Crystal & Space group & Functional & Formation energy [eV per atom] \\
\hline
In$_5$Ag$_2$Ca & Immm, #71 & r2SCAN & -0.21 \\
Zn$_3$RhBa & Pm$\bar{3}$m, #221 & r2SCAN & -0.38 \\
Hg$_3$Ag$_4$KF$_{12}$ & Im$\bar{3}$, #204 & r2SCAN & -1.52 \\
C$_{14}$H$_9$Cl$_3$N$_2$OS & P$\bar{1}$, #2 & r2SCAN+rVV10 & -0.10 \\
GaYSi & P6$_3$/mmc, #194 & r2SCAN & -0.70 \\
Sn$_{13}$Co$_2$ & P$\bar{1}$, #2 & r2SCAN & 0.13 \\
RhCu$_2$Ge & Fmmm, #69 & r2SCAN & -0.17 \\
Ce$_2$Si$_2$O$_7$ & P2$_1$/c, #14 & r2SCAN+U & -3.56 \\